DFT results

* clean Si(001)-2×1 with −1.5% in-plane biaxial strain, neutral Al atom on Si's site, 2.29 nm² cell: rev-vdW-DF2//r2SCAN+rVV10 (remark: r2SCAN+rVV10 missed its lab check; includes a rearrangement of the surface; may include the trapping of the dopant's carrier) second-layer (first subsurface layer) segregation energy, referenced to the ninth layer, negative if favourable -0.54 eV, E_seg(9→3), site below a dimer row, negative = favourable -0.63 eV, layer-9-to-layer-4 segregation energy, beneath-dimer-row position, negative values favour segregation -0.17 eV